{"formula": "NaTl2RhCl6 (sodium thallium rhodium chloride)", "sg": "Fm-3m, cubic", "xc": "r2SCAN+rVV10", "nearest-neighbour Rh–Cl distance [angstrom]": 2.33, "nearest-neighbour Na–Cl distance [angstrom]": 2.64, "nearest-neighbour Tl–Cl distance [angstrom]": 3.52}
{"formula": "SrBi3 intermetallic", "sg": "C2/m, monoclinic", "xc": "r2SCAN+rVV10", "electronic DOS at the Fermi energy [per eV per atom]": 0.24}
{"formula": "RhGa2Ge (rhodium gallium germanide)", "sg": "Cmcm, orthorhombic", "xc": "DFT (r2SCAN)", "Rh 4d partial density of states at the Fermi level per eV per Rh atom": 0.19, "Ga 4s partial density of states at the Fermi level per eV per Ga atom": 0.030, "Ga 4p partial density of states at the Fermi level per eV per Ga atom": 0.14, "Ge 4s partial density of states at the Fermi level per eV per Ge atom": 0.036, "Ge 4p partial density of states at the Fermi level per eV per Ge atom": 0.19}
{"formula": "K2Be(SO4)2·2H2O", "sg": "P21/c", "xc": "DFT (r2SCAN)", "bulk modulus B [GPa]": 30}
{"formula": "anti-Ruddlesden-Popper Sr4P2O", "sg": "I4/mmm", "xc": "r2SCAN+rVV10", "pressure coefficient of the band gap dE_g/dP [meV/GPa]": -24.5, "theoretical dE_g/d ln V [eV]": 1.38, "theoretical V(∂E_g^dir/∂V) [eV]": 1.40, "K [GPa]": 56.2}
{"formula": "SrMg2Ga2N4 (strontium magnesium gallium nitride)", "sg": "Cm, monoclinic", "xc": "DFT (r2SCAN)", "mean Bader effective charge Q_B of Sr [e]": 1.50, "mean Bader effective charge Q_B of Mg [e]": 1.68, "mean Bader effective charge Q_B of Ga [e]": 1.54, "mean Bader effective charge Q_B of N [e]": -1.98}
{"formula": "Ba2RhTaO6 (barium rhodium tantalum oxide)", "sg": "Fm-3m, cubic", "xc": "DFT (r2SCAN)", "valence-band separation E_v1 − E_v2 [eV]": 0.00}
{"formula": "F2Li3O4V2", "sg": "P21/m, monoclinic", "xc": "hybrid DFT (HSE06)", "theoretical E_g [eV]": 1.8}
{"formula": "monoclinic Ge2LaPt2", "sg": "P21/c, monoclinic", "xc": "DFT (r2SCAN)", "D(E_F) with spin-orbit interaction [per eV per atom]": 0.38}
{"formula": "C15H9F9Sn", "sg": "P-1, triclinic", "xc": "r2SCAN+rVV10", "mean Bader effective charge Q_B of Sn [e]": 1.65, "mean Bader effective charge Q_B of C [e]": 0.27, "mean Bader effective charge Q_B of H [e]": 0.03, "mean Bader effective charge Q_B of F [e]": -0.67}
{"formula": "Sc3Cu4Si2 (scandium copper silicide)", "sg": "P-62m, hexagonal", "xc": "DFT (r2SCAN)", "modulus of rigidity [GPa]": 66.7, "Young modulus [GPa]": 168, "Poisson ratio": 0.26, "mass density [g/cc]": 5.33, "K [GPa]": 118, "universal elastic anisotropy (A_U)": 0.38}
{"formula": "Mg7Pd intermetallic", "sg": "R-3m, rhombohedral", "xc": "DFT (r2SCAN)", "second-order elastic constant C11 [GPa]": 99.4, "second-order elastic constant C12 [GPa]": 34.2, "second-order elastic constant C13 [GPa]": 15.0, "second-order elastic constant C33 [GPa]": 125, "second-order elastic constant C44 [GPa]": 21.3, "second-order elastic constant C14 [GPa]": -18.8}
{"formula": "CaCuGe2 (calcium copper germanide)", "sg": "Cmcm, orthorhombic", "xc": "DFT (r2SCAN)", "real permittivity ε′ at 633 nm": 1.6, "imaginary part of the dielectric function at 633 nm": 11}
{"formula": "Li3S8Sc3Si", "sg": "R-3m, rhombohedral", "xc": "r2SCAN shifted to the HSE06 gap", "refractive index for 589 nm light polarised normal to the c axis": 2.74, "n (E ∥ c, λ = 589 nm)": 2.45}
{"formula": "GeMgO5Si", "sg": "C2/c, monoclinic", "xc": "DFT (r2SCAN)", "V/N [Å3/atom]": 11}
{"formula": "CuAu12Zn3 intermetallic", "sg": "P4/mmm, tetragonal", "xc": "DFT (r2SCAN)", "perceptual lightness L*": 81, "CIELAB red-green coordinate a*": 22, "b*": 9, "C*_ab": 24}
{"formula": "C24H12Br2F8N6O2", "sg": "P-1, triclinic", "xc": "r2SCAN+rVV10", "m_h* along [011] [m0]": 5.2, "effective mass of holes in a direction inclined at 8° to [110] [m0]": 33}
{"formula": "Na3PrCl6 (sodium praseodymium chloride)", "sg": "R3, rhombohedral", "xc": "r2SCAN+rVV10", "enthalpy of formation [eV per atom]": -2.3}
{"formula": "C14H20CuN10O8", "sg": "P-1, triclinic", "xc": "hybrid DFT (HSE06)", "theoretical E_g [eV]": 4.2}
{"formula": "Tl3AgMo2O8 (thallium silver molybdenum oxide)", "sg": "P-3m1, trigonal", "xc": "r2SCAN + spin-orbit coupling", "split-off energy Δ_so [eV]": 0.16, "SOC-induced valence-band spin splitting [meV]": 0.00, "VB spin-splitting coefficient α [eV Å]": 0.00, "magnitude of the conduction-band spin splitting [meV]": 0.00, "conduction-band spin-splitting constant α [eV Å]": 0.00}
{"formula": "TaV5Mo6 intermetallic", "sg": "Immm, orthorhombic", "xc": "DFT (r2SCAN)", "wavelength at the reflectance minimum [nm]": 430, "reflectivity at the dip [%]": 55}
{"formula": "ZrNi2Pt intermetallic", "sg": "P4/mmm, tetragonal", "xc": "DFT (r2SCAN)", "remark": "metallic, and in good metals electrons carry most of the heat", "Pugh's ductility index (B/G)": 2.26, "P-wave velocity V_P [km/s]": 5.20, "transverse elastic wave velocity v_t [km/s]": 2.74, "mean sound velocity v_m [km/s]": 3.07, "T_D [K]": 378, "κ_ph,min [W m-1 K-1]": 1.0}
{"formula": "MgBi2 intermetallic", "sg": "P4/nmm, tetragonal", "xc": "r2SCAN+rVV10", "width of the hyperbolic region [eV]": 1.49, "average interband ε₂ between 800 and 2500 nm": 56}
{"formula": "Rb2KNpO5 (rubidium potassium neptunium oxide)", "sg": "Immm, orthorhombic", "xc": "DFT (r2SCAN)", "convex hull distance ΔE_hull [meV per atom]": 14, "atomization energy per atom [eV per atom]": 4.71, "mass density [g/cc]": 5.00, "formation energy with SOC [eV per atom]": -2.425}